Simulation summary

HSE06 gives an O vacancy with added N near the interface of orthorhombic HfO2(100) on amorphous SiO2 (0.7 Å into the orthorhombic HfO2 from interface 1) (remark: one site in one model; a lower state of another sort isn't counted; the defect moves or rebonds away from this site; includes a wider rearrangement of the stack; its depth differs with its charge; not checked against measurements) a binding energy (positive if bound) relative to a free N atom (Fermi level at the VBM of orthorhombic HfO2) of 7.86 eV.

HSE06 predicts that V_O–N complex near the a-HfO2/a-InGaZn4O7 interface (at a depth of 2.7 Å in amorphous InGaZn4O7 from interface 1) (remark: one site in one model; includes a wider rearrangement of the stack; a lower state of another sort isn't counted; a lower structure may be missing; the passivant doesn't stay bonded at the defect; an unsure charge correction; its depth differs with its charge; not checked against measurements) has a binding energy (positive if bound) relative to a free N atom (Fermi level at the VBM of amorphous InGaZn4O7) of 8.92 eV and a binding energy (positive if bound) relative to a free N atom (Fermi level at mid-gap of amorphous InGaZn4O7) of 5.21 eV.